Calculated properties

ωB97X-D3(BJ) run on gaseous Fe(CO)3(thf), name: tricarbonyl(tetrahydrofuran)iron finished: Fe Hirshfeld charge = 0.00 e, Hirshfeld charge on each CO ligand = -0.10 e, Hirshfeld group charge of tetrahydrofuran = 0.26 e, Hirshfeld atomic spin population of iron = 2.00, Hirshfeld spin density on each carbonyl ligand = -0.03, Hirshfeld spin population on the tetrahydrofuran ligand = 0.07